{"compound": "NbRu₄Mo", "space_group": "P6̄m2, no. 187", "system": "in the NbW₄Mo lattice", "method": "HISS", "DOS near EF (about ±0.2 eV) [states/eV per atom]": 0.252}
{"compound": "CuAuIn2Te4", "space_group": "I-4", "method": "HSE06", "formation energy [eV per atom]": -0.4}
{"compound": "MgZnSe2", "space_group": "R3m", "method": "r²SCAN", "formation energy [eV per atom]": -1.1}
{"compound": "HfMoGe2", "space_group": "R-3m", "method": "HSE06", "computed band-gap energy [eV]": 0.0}
{"compound": "TaCo₃", "space_group": "Pmmn, no. 59", "method": "MACE-MPA-0 (machine-learned potential)", "lowest q = 0 optical phonon frequency ν_opt (minus sign if imaginary) [cm⁻¹]": 72.85}
{"compound": "KAgTiF6", "space_group": "P312", "method": "PBEsol", "incompressibility [GPa]": 23}
{"compound": "Na₂MoO₂S₂", "space_group": "C2/c, no. 15", "method": "HSE12s", "computed band-gap energy [eV]": 3.0}
{"compound": "Zr5Zn", "space_group": "P4/mmm", "method": "RPA@r2SCAN", "formation energy [eV per atom]": -0.1}